Simulation summary

At the DFT-r2SCAN level, D019 yttrium trialuminide shows a cohesion energy of 4.20 eV/atom.